PBEsol on HSE06 geometries predicts that S on O's site next to Si on Hf's site in monoclinic HfO2 [P21/c] (charge -1, spin 1/2, on the O site with 4 Hf at a mean 2.20 Å, about C1 symmetry, nucleus: Hf with 6 O at 2.03 to 2.21 Å and 1 S at 2.50 Å, 4.33 Å from the atom with the most spin) (remark: this charge is never the stable one; the isotropic part lacks core polarization) has an isotropic hyperfine coupling constant of ¹⁷⁷Hf of 37.4 MHz and a dipolar ¹⁷⁷Hf hyperfine coupling constant T (A∥ = a<sub>iso</sub> + 2T) of 4.32 MHz.
r²SCAN on HSE06 geometries predicts that the (Ga<sub>Hf</sub> + La<sub>Hf</sub>) complex in HfZrO<sub>4</sub> [Pc, monoclinic] (polar orthorhombic phase, Hf and Zr in alternate (001) planes, charge -1, spin 1/2, about C1 symmetry, nucleus: Hf with 7 O at 2.07 to 2.19 Å, 2.13 Å from the atom with the most spin) (remark: this charge is never the stable one; the isotropic part lacks core polarization) has an isotropic hyperfine coupling constant of ¹⁷⁷Hf of -12.3 MHz and a dipolar ¹⁷⁷Hf hyperfine coupling constant T (A∥ = a<sub>iso</sub> + 2T) of -0.37 MHz.